Task: estimate the PET-OMAD-S (machine-learned potential) result for CdPb4Te5 (space group I4/mmm, no. 139) (+1% isotropic strain within the (001) plane).
Answer: strain energy per atom 2.149 meV atom⁻¹ and half-trace of the in-plane stress tensor (compression negative) 1.044 GPa

Task: estimate the MACE-MPA-0 (machine-learned potential) result for AgCo4Ni3 (space group P3m1, no. 156) (-2.25% biaxial strain in (0001), no Poisson relaxation).
Answer: strain energy per atom 18.07 meV atom⁻¹ and half-trace of the in-plane stress tensor (compression negative) -11.59 GPa

Task: estimate the MACE-MPA-0 (machine-learned potential) result for MgVO3 (space group Cmcm) (-1% biaxial strain in the (010) plane).
Answer: strain energy per atom 1.586 meV atom⁻¹ and half-trace of the in-plane stress tensor (compression negative) -1.746 GPa

Task: estimate the PET-OMat-S (machine-learned potential) result for AlCo2Ni (space group Fm-3m, no. 225) (+0.8% [111] uniaxial strain).
Answer: strain energy per atom 0.787 meV atom⁻¹ and σ (uniaxial, tension positive) 2.775 GPa